Calculated properties

Within DFT-r2SCAN, a neutral O vacancy in antiperovskite Na3OCl (35-atom cell, from the pure elements) is found to have a defect formation enthalpy ΔHf of 5.58 eV.
Si substituting for Al in Nb2AlC MAX phase (space group P63/mmc, No. 194) (under -0.75% of biaxial strain in the (0001) plane (on the ordered crystal's own axes), 1 in 8) was studied in DFT-PBE (remark: doubtful), where its energy of substitution equals 0.06 eV.
Si substituting for N (site 4 of 4) in Hf3Zr3N4O6 (space group Cm, No. 8) (1 in 8) was studied in r²SCAN+D3(BJ)-ATM (remark: doubtful: the cell isn't fully relaxed), where its total magnetic moment per cell equals 1 Bohr magnetons and its largest single-site spin moment (m_max) equals 0.072 Bohr magnetons.
Sr2Bi (space group I4/mmm, No. 139) was studied in DFT-PBEsol, where its unit cell dimension a equals 5.029 Å, its unit-cell edge length c equals 17.91 Å, its density ρ equals 5.636 g/cm³, its mean nearest-neighbor separation equals 3.402 Å and its shortest interatomic contact equals 3.358 Å. Experiment gives it a = 5.01, c = 17.68 Å (La2Sb type, X-ray diffraction) and a density of 5.75 g/cm³ (La2Sb type, X-ray diffraction).